Calculated properties

Sn-doped Σ9 (221)[1-10] symmetric tilt grain boundary in bcc Mo, Mo substitutional site, 2.3 Å off the boundary plane, 1 solute/0.89 nm²; r²SCAN (remark: this method missed its lab check); segregation energy from a substitutional site in bulk Mo (negative if bound): -0.59 eV